formula  symmetry  system  method  remark  result
tmeda adsorbed on Ni-terminated δ-Ni2Si(100) (axes b < a < c)  -  tmeda: tetramethylethylenediamine  detailed balance with unit sticking on rev-vdW-DF2  this method missed its lab check on binding energies  log10 of the desorption rate constant in s⁻¹ at 200 °C -5.6; log10 of the desorption rate constant in s⁻¹ at 300 °C -1.3; log10 of the desorption rate constant in s⁻¹ at 400 °C 1.7
Sn-doped m-HfO2 (space group P21/c), 6.25 cat.% Sn, with uncompensated O vacancies at 1.56% of O sites  -  zero external stress, random alloy modelled by one Hf30Sn2O63 SQS  PBEsol  not checked against measurements  min(apc, bpc, cpc) 5.088 Å; intermediate pseudocubic lattice parameter 5.181 Å; max(apc, bpc, cpc) 5.276 Å
oxygen vacancy near the a-Al2O3/a-SiO2 interface  -  a-Al2O3 side, 2.6 Å from interface 1, site with 3 Al nearest neighbors  HISS  one site in one model; a nearby site is lower; a lower state of another sort isn't counted; not converged with the cell's size; a lower structure may be missing; the same calculation in HSE06 missed its lab check  Hubbard U of the defect level, U_eff, with q = +1 as the middle charge state 1.17 eV
amorphous In-Zn oxide (In:Zn = 1:3)  -  Zn atom (bonded to 4 O; 2.54 Å from the defect) at an O vacancy holding two H (charge +2; as one H on metal and a hydroxyl; the missing O was bonded to 2 In and 2 Zn; nearest metals Zn at 1.8 Å, Zn at 2.3 Å, In at 2.5 Å, In at 2.6 Å and Zn at 2.8 Å)  r2SCAN  not checked against measurements; a learned potential made the glass; without the cell's charged background, about 0.2 eV higher per unit of positive charge; with the core hole its sign may differ  initial-state ΔBE(Zn 1s) vs. the Zn mean in the defect-free film 0.32 eV; ΔEB(Zn 1s, initial state) with respect to the same site in the defect-free cell 0.00 eV
borophosphosilicate glass with three B and two P to 14 Si (modelled as Si28B6P4O75)  -  reaction Si-O + NH3 → Si-NH2 + H-O of one molecule with one Si-O bond, at one 1.61 Å bond picked as typical, with the attacked Si bonded to 4 O, and the leaving O to 2 Si at an angle of 139° to the bond  transition-state theory on r2SCAN+rVV10  not checked against measurements; the glass is a bond-switching model; a higher saddle may lie on the way; no tunnelling or back reaction  lg A at 25 °C (prefactor A in s⁻¹, incl. ZPVE contribution) 13.7; log10 of the rate constant in s⁻¹ from the pre-reaction complex at 400 °C -2.6; lg r at 400 °C (reaction frequency r per bond in s⁻¹, gas uptake equilibrated at 1 bar) -6.4; lg A at 400 °C (prefactor A in s⁻¹, incl. ZPVE contribution) 12.7; log10 of the rate constant in s⁻¹ from the pre-reaction complex at 900 °C 3.6; lg r at 900 °C (reaction frequency r per bond in s⁻¹, gas uptake equilibrated at 1 bar) -1.3
aminated monoclinic HfO2(001), with 3.8 bridging NH2 and 3.8 bridging OH per nm²  -  recoil ejection of NH2 from the surface, surface-normal impulse toward the vacuum on all of NH2, linked to the slab by 2 N–Hf bonds, its N located 0.82 Å below the uppermost atom, 1.06 nm² cell at 0 K  r2SCAN  not checked against measurements  unrelaxed removal energy of neutral NH2 (all atoms fixed) 5.01 eV
ZrSiO4 (zirconium orthosilicate)  I41/amd  oxygen vacancy, charge -1, spin 1/2, about Cs symmetry, nucleus: Zr with 7 O at 2.21 to 2.37 Å, with the most spin  r2SCAN on HSE06 geometries  hardly checked against measurements for such a metal; much of the isotropic part may be the PAW potential's error; the isotropic part is numerically unsure by about 3 MHz; the orbital term is left out, and may be large; the isotropic part lacks core polarization; in a test radical the isotropic part was over 25% off the all-electron value  ⁹¹Zr isotropic hyperfine coupling constant 124 MHz
prereaction complex for the insertion IrF6(g) + SiCl2(g) → Ir(SiCl2F)F5(g)  -  spin multiplicity 4  ωB97X-D3(BJ)  -  Ir-F bond length (bond that breaks during the reaction) 2.10 Å; Ir-F Mayer bond order (bond broken by the reaction) 0.29; Ir–Si separation for the bond created by the reaction 3.26 Å; Mayer bond order of the Ir–Si bond formed in the reaction 0.00; Si–F separation for the bond created by the reaction 1.71 Å; Mayer bond order of the Si–F bond formed in the reaction 0.78
a-InGaZnO4 at a low density of 5.24 g/cm³  -  Ga atom (bonded to 4 O; 3.35 Å from the defect) at an O vacancy holding two H (charge +2; as one H on metal and a hydroxyl; the missing O was bonded to 2 In and 2 Zn; nearest metals Zn at 1.9 Å, Zn at 2.0 Å, In at 2.3 Å, In at 2.7 Å and Ga at 3.5 Å)  r2SCAN  not checked against measurements; a learned potential made the glass; without the cell's charged background, about 0.2 eV higher per unit of positive charge; with the core hole its sign may differ  initial-state ΔBE(Ga 1s) vs. the Ga mean in the defect-free film 0.02 eV; ΔEB(Ga 1s, initial state) with respect to the same site in the defect-free cell 0.05 eV
hydrogen interstitial defect in amorphous In-Ga-Zn oxide of metal composition In:Ga:Zn = 4:1:1  -  Fermi energy at EC, chemical potential set by ½H2  HSE06 (relaxed in HSE06)  a learned potential made the glass; not checked against measurements; some of its traps are shallow in r2SCAN, and may ionise in a larger cell  site-to-site variation (standard deviation) of ΔHf for the defect with charge -1 0.41 eV
the reaction SiHCH3* → SiCH3* + H* on Cu(111)  -  -  harmonic transition-state theory on r2SCAN+rVV10//rev-vdW-DF2  the same calculation in rev-vdW-DF2 missed its lab check on barriers  log10(kf/s⁻¹) at 200 °C 11.5; log10(kf/s⁻¹) at 300 °C 11.8; log10(kf/s⁻¹) at 400 °C 12.1; common logarithm of the rate constant of the back reaction in s⁻¹ per site, at 300 °C and unit coverages 10.3
As_2O≡Ga• defect near the interface of Al2O3 on cation-ended In0.5Ga0.5As(001)  -  0.5 Å into the In0.5Ga0.5As from interface 2, the lower cation-terminated (001) face of In0.5Ga0.5As against Al2O3, total charge 0, reaction: Ga• + H2 → Ga-H + H  RPBE  one path at one site in one model; the released atom ends up bonded, not free; not checked against measurements  asymptotic reaction energy (separated reactants to separated products) 1.92 eV
alpha-quartz SiO2  P3221  Mg on Si's site next to interstitial H, net spin 1 μB at charge 0 and 0 μB at charge -1  HSE06  one vibration describes it poorly; such values missed their lab check  Huang–Rhys factor on the q = 0 potential energy surface, starting from the q = -1 structure 32; ħΩ (charge 0, 0/-1 configuration coordinate) 24 meV; Huang–Rhys factor on the q = -1 potential energy surface, starting from the q = 0 structure 54; ħΩ (charge -1, 0/-1 configuration coordinate) 24 meV; 0 K emission peak width (FWHM) for capture of a CBM electron by the 0 charge state 0.62 eV; emission FWHM at 0 K for hole capture in charge state -1 0.50 eV
single gas-phase pair of neutral In and Re atoms  -  lowest-lying state found, measured from the free-atom dissociation limit  scalar-relativistic r2SCAN  not checked against measurements  E_int at R = 0.9 Å 443.1 eV; E_int at R = 1 Å 278.1 eV
Si(100)-(2×1) with coadsorbed NH2 and H (one pair per dimer, all NH2 along one edge of the dimer row)  -  band of the antisymmetric N-H stretch of NH2 bonded to Hf and Si (one mode per cell) at the reacting site after the step N-H* + HfCl4 → N-HfCl3* + HCl, cell covering 1.2 square nanometres  r2SCAN+rVV10  not checked against measurements; this method's intensities are noisy on Si and Ge, and weak ones by twofold or more; the product may have lower forms  IIR per cell (E ⊥ surface) 0.2 km/mol
gaseous RuCl(CO)  -  name: carbonylchlororuthenium  ωB97M-V without VV10//ωB97X-D3(BJ)  not checked against measurements; a ground state's spin is unsure  mean electronic polarisability at zero frequency 10.3 Å3
the gas-phase dissociation SiH2(vinyl) → SiH(vinyl) + H  -  -  r2SCAN-D4//ωB97X-D3(BJ)  not checked against measurements  D_0 3.10 eV
bare TiN(100)  -  O atom (bonded to C; one of 2 alike) of intact adsorbed CoCp(CO)2, coverage 0.86 per nm²  r2SCAN ΔSCF on r2SCAN+rVV10 geometries  not checked against measurements; partly dissociated, with a bond stretched by over 18%  core-level O 1s binding-energy shift (relative to O bonded to C in gaseous CoCp(CO)2, after adding the adsorbate-free surface's work function) -4.06 eV; initial-state part of the O 1s shift (relative to O bonded to C in gaseous CoCp(CO)2, after adding the adsorbate-free surface's work function) -1.45 eV; final-state (screening) part of the O 1s shift (relative to O bonded to C in gaseous CoCp(CO)2, after adding the adsorbate-free surface's work function) -2.61 eV
Ge (germanium)  Fd-3m  under [100] uniaxial tensile stress  r2SCAN  -  relative change in volume ΔV/V0 under 15% tensile strain 9.2 %; relative change in volume ΔV/V0 under 17.5% tensile strain 10.9 %; relative change in volume ΔV/V0 under 20% tensile strain 12.6 %; relative change in volume ΔV/V0 under 22.5% tensile strain 14.1 %; relative change in volume ΔV/V0 under 25% tensile strain 15.5 %; relative change in volume ΔV/V0 under 27.5% tensile strain 16.5 %
single gas-phase pair of neutral H and Mg atoms  -  lowest electronic state found, head-on collision, vs. center-of-mass energy  scalar-relativistic Hartree-Fock  not checked against measurements  internuclear separation at closest approach for E = 1 eV 1.226 Å; internuclear separation at closest approach for E = 3 eV 1.099 Å; internuclear separation at closest approach for E = 10 eV 0.872 Å; internuclear separation at closest approach for E = 30 eV 0.599 Å; internuclear separation at closest approach for E = 100 eV 0.3442 Å; internuclear separation at closest approach for E = 300 eV 0.2045 Å
second transition state in the aqueous cleavage of the Si-Si bond of SiH(SiH3)(OH)-SiH3 (a cluster model of silicon) by water (helped by H3PO4)  -  3 further explicit waters, etchant at 1 mol/L, associative path; at this point: Si-Si breaks and 2 H transfers  ωB97M-V/SMD//B3LYP-D4  -  Wiberg bond index of the Si–Si bond to the leaving group 0.30; partial charge on the central Si from IAO population analysis 1.10 e; charge of the departing Si atom in the intrinsic atomic orbital basis -0.20 e
3R-MoS2  R3m  Ge on S's site, on the 3a site with 3 Mo neighbours at a mean 2.40 Å  HSE06  -  emission FWHM at 300 K for hole capture in charge state -2 0.20 eV
C15b Laves phase SnCu4Mg  -  structure optimized with r2SCAN  HSE06 + Boltzmann transport with a constant relaxation time  the same calculation in r2SCAN missed its lab check on Hall coefficients for a constant mean free path; the mean Hall coefficient's sign depends on the scattering that is assumed  low-field ordinary Hall constant at 295 K (positive if hole-like) -2.74 ×10⁻¹⁰ m³/C
free-standing (111) slab of polar orthorhombic (Pca21) Hf0.5Zr0.5O2 with 8 cation layers  -  P along c, Hf and Zr ordered on alternate planes, F⁻ adsorption on the positive side and F-for-O substitution on the negative side, 1 of each per 45 Å²  r2SCAN+rVV10  not checked against measurements  interlayer spacing between cation layers 7 and 8 (numbered from the positively polarized surface) 2.937 Å
ZnTe (zinc telluride)  -  phosphorus replacing tellurium, optimal growth conditions for doping, P at -0.38 eV and Te at -0.89 eV on a chemical-potential scale where the pure elements are 0  r2SCAN+rVV10 with HSE06 band edges + a hydrogenic model with r2SCAN's band mass  not checked against measurements  defect formation energy ΔHD,q (q = 0, EF = EV) 1.02 eV
aqueous Si-Si bond oxidation reaction Si(SiH3)(OH)F-SiH3 + H2O2 (cluster model of silicon)  -  3 additional explicit water molecules, 1 M etchant, stepwise oxidation  r2SCAN-D4/SMD//B3LYP-D4  this method missed its lab check  G(reactant complex) − G(separated reactants) at 25 °C 15.6 kJ mol⁻¹; free energy of the adduct intermediate relative to the isolated reactants at 25 °C 38.2 kJ mol⁻¹; free energy of the second transition state (Si–O bond forming, Si–Si and O–O bonds breaking, hydrogen transfer) with respect to the isolated reactants at 25 °C 35.5 kJ mol⁻¹; Gibbs free energy change from the separated reactants to the product complex at 25 °C -525.0 kJ mol⁻¹
interstitial hydrogen near the interface of a HfO2/SiO2 stack on Si0.5Ge0.5(001) strained to the Si lattice  -  3.0 Å into the amorphous SiO2 from interface 2, the first interface of SiO2 with HfO2, bonded to 1 O at charge +1, bonded to 1 Si at charge -1  HSE06  one site in one model; one charge is only metastable; a lower state of another sort isn't counted; this method missed its lab check; includes rebonding  mass-weighted distortion ΔQ (+1/-1) 18.2 amu^½ Å
decomposition of CH3NH* into CH2NH* and H* over Si/Ti-terminated TiSi2(131) in the C54 phase (lattice constants ordered a < b < c)  -  -  r2SCAN+rVV10//rev-vdW-DF2  not checked against measurements  reaction energy relative to isolated adsorbed species, without coadsorbate interactions 0.16 eV
perovskite phase of SrSnO3  -  film orientation (110), biaxial strain -2%, space group Pnma (No. 62), pseudocubic frame with a ≤ b  PBEsol  not checked against measurements  lattice parameter a 4.042 Å; unit cell parameter b 4.042 Å; lattice parameter c 3.963 Å; cell volume per formula unit 64.71 Å3; average cation–anion–cation bond angle between linked octahedra 155.0 °; max(abs(α − 90°), abs(β − 90°), abs(γ − 90°)) 2.2 °
a-In-Zn-O (cation ratio In:Zn = 1:2)  -  H atom (neighbours Zn at 1.76 Å (which has 4 O), Zn at 1.77 Å (5 O); nearest O at 2.29 and 2.39 Å) with the most spin in its sphere at an O vacancy holding two H (charge +1; as two H on metals; the missing O was bonded to 2 In and 2 Zn; nearest metals Zn at 1.9 Å, In at 2.1 Å, In at 2.3 Å, Zn at 3.0 Å and Zn at 3.4 Å)  LAK on r2SCAN geometries  a learned potential made the glass; this form is never the stable one in HSE06  spin-up minus spin-down s-electron count in the atomic PAW sphere 0.196 electrons
single gas-phase pair of neutral Li and Ar atoms  -  lowest-lying state found, measured from the free-atom dissociation limit  scalar-relativistic r2SCAN  not checked against measurements  E_int at R = 2 Å 0.535 eV; E_int at R = 2.2 Å 0.297 eV; E_int at R = 2.4 Å 0.191 eV; E_int at R = 2.6 Å 0.137 eV; E_int at R = 2.8 Å 0.101 eV; E_int at R = 3 Å 0.072 eV
cubic BAs  F-43m  interstitial H, neutral, 1 unpaired electron  r2SCAN + T-matrix and Boltzmann transport  this method missed its lab check; leaves out scattering by the defect's spin or reorientation; rough, as an atom is too loosely held to be harmonic  lattice thermal conductivity at 300 K for a defect concentration of 1 × 10¹⁷ cm⁻³ 1430 W m-1 K-1; kL (300 K, defect conc. 1e18 cm⁻³) 1270 W m-1 K-1; κL at 300 K with 1 × 10¹⁹ defects/cm³ 673 W m-1 K-1; phonon thermal conductivity at 300 K and a defect density of 1 × 10²⁰ cm⁻³ 195 W m-1 K-1; 300 K lattice thermal conductivity at a defect density of 1E21 cm-3 65.0 W m-1 K-1